{"formula": "PS₂Sr₄", "sg": "#63", "xc": "r²SCAN+rVV10", "electrons per atom (filled shells, P 3p)": 4.9, "band centre from the valence band top (filled shells, P 3p) [eV]": -1.99, "electrons per atom (filled shells, S 3p)": 5.4, "band centre from the valence band top (filled shells, S 3p) [eV]": -3.89}
{"formula": "BiSn₂Sr₅", "sg": "#140", "xc": "r²SCAN", "electrons per atom (filled shells, Sn 5s)": 1.7, "band centre from the valence band top (filled shells, Sn 5s) [eV]": -6.94, "electrons per atom (filled shells, Sn 5p)": 4.1, "band centre from the valence band top (filled shells, Sn 5p) [eV]": -1.46, "electrons per atom (filled shells, Bi 6s)": 1.9, "band centre from the valence band top (filled shells, Bi 6s) [eV]": -10.52}
{"formula": "Ba₈BiP₄", "sg": "#216", "xc": "r²SCAN+rVV10", "electrons per atom (filled shells, P 3p)": 5.0, "band centre from the valence band top (filled shells, P 3p) [eV]": -1.26}
{"formula": "AgNi₂Pd₆", "sg": "#187", "xc": "r²SCAN", "electrons per atom (filled shells, Ni 3d)": 8.6, "band centre from the Fermi level (filled shells, Ni 3d) [eV]": -2.51, "electrons per atom (filled shells, Pd 4d)": 9.3, "band centre from the Fermi level (filled shells, Pd 4d) [eV]": -2.63, "electrons per atom (filled shells, Ag 4d)": 9.9, "band centre from the Fermi level (filled shells, Ag 4d) [eV]": -4.45}
{"formula": "BaLa₂Rh", "sg": "#160", "xc": "r²SCAN", "electrons per atom (filled shells, Ba 5p)": 6.0, "band centre from the Fermi level (filled shells, Ba 5p) [eV]": -14.57, "electrons per atom (filled shells, La 5d)": 2.1, "band centre from the Fermi level (filled shells, La 5d) [eV]": -1.75, "electrons per atom (filled shells, La 4f)": 0.2, "band centre from the Fermi level (filled shells, La 4f) [eV]": -2.22}
{"formula": "Cs₅PbS₄", "sg": "#59", "xc": "r²SCAN+rVV10", "electrons per atom (filled shells, Cs 5p)": 6.0, "band centre from the valence band top (filled shells, Cs 5p) [eV]": -9.21, "electrons per atom (filled shells, Pb 6s)": 1.7, "band centre from the valence band top (filled shells, Pb 6s) [eV]": -7.87, "electrons per atom (filled shells, Pb 6p)": 1.8, "electrons per atom (filled shells, S 3p)": 5.1}
{"formula": "CoNi2Pd3", "sg": "Pmmn", "xc": "r²SCAN", "electrons per atom (filled shells, Co 3d)": 7.6, "band centre from the Fermi level (filled shells, Co 3d) [eV]": -2.86, "electrons per atom (filled shells, Ni 3d)": 8.7, "band centre from the Fermi level (filled shells, Ni 3d) [eV]": -2.13, "electrons per atom (filled shells, Pd 4d)": 9.3, "band centre from the Fermi level (filled shells, Pd 4d) [eV]": -3.29}
{"formula": "BiGe₂Sr₅", "sg": "#140", "xc": "r²SCAN", "electrons per atom (filled shells, Ge 4s)": 1.7, "band centre from the valence band top (filled shells, Ge 4s) [eV]": -7.80, "electrons per atom (filled shells, Ge 4p)": 4.0, "band centre from the valence band top (filled shells, Ge 4p) [eV]": -1.52, "electrons per atom (filled shells, Bi 6s)": 1.8, "band centre from the valence band top (filled shells, Bi 6s) [eV]": -10.69}
{"formula": "BrOPa", "sg": "#10", "xc": "r²SCAN+rVV10", "electrons per atom (filled shells, Br 4p)": 5.2, "band centre from the valence band top (filled shells, Br 4p) [eV]": -4.81}
{"formula": "BiCeLi₂Se₄", "sg": "#10", "xc": "r²SCAN", "electrons per atom (filled shells, Se 4p)": 4.8, "band centre from the valence band top (filled shells, Se 4p) [eV]": -2.87}
{"formula": "Al₃Fe₂La", "sg": "#191", "xc": "r²SCAN", "electrons per atom (filled shells, La 5d)": 2.4, "band centre from the Fermi level (filled shells, La 5d) [eV]": -2.35, "electrons per atom (filled shells, La 4f)": 0.2, "band centre from the Fermi level (filled shells, La 4f) [eV]": -1.71, "electrons per atom (filled shells, Fe 3d)": 6.7, "band centre from the Fermi level (filled shells, Fe 3d) [eV]": -2.74}
{"formula": "As₂NiO", "sg": "#12", "xc": "r²SCAN", "electrons per atom (filled shells, Ni 3d)": 8.3, "band centre from the Fermi level (filled shells, Ni 3d) [eV]": -2.75, "electrons per atom (filled shells, As 4s)": 1.7, "band centre from the Fermi level (filled shells, As 4s) [eV]": -11.22, "electrons per atom (filled shells, As 4p)": 3.1, "band centre from the Fermi level (filled shells, As 4p) [eV]": -3.72}